We ran r2SCANh on ordered BaHf₀.₂₅Ti₀.₇₅O₃ in R3m, #160 and found that its calculated band gap including spin-orbit coupling is 3.93 eV, its density is 6.63 g cm⁻³ and its decomposition energy (negative if stable) is 1 meV per atom.

We ran HSEsol on ordered K₀.₈Na₀.₂AlTe₂ in I4/m, #87 and found that its calculated band gap including spin-orbit coupling is 2.20 eV, its density is 4.32 g cm⁻³ and its decomposition energy (negative if stable) is 2 meV per atom.

We ran HSE06, changed by as much as spin-orbit coupling changes PBE's on LiPbBr3 in R3c (gap: HSE06, wavelength: 589, thickness: 500) and found that its calculated band gap including spin-orbit coupling is 3.39 eV.

We ran HSEsol on ordered Cs₀.₅K₀.₅AuCl₃ in I4̄m2, #119 and found that its calculated band gap including spin-orbit coupling is 1.36 eV and its decomposition energy (negative if stable) is 20 meV per atom.

We ran HSEsol on LuTlCs₂I₆ in Fm3̄m, #225 and found that its calculated band gap including spin-orbit coupling is 3.37 eV and its decomposition energy (negative if stable) is 34 meV per atom.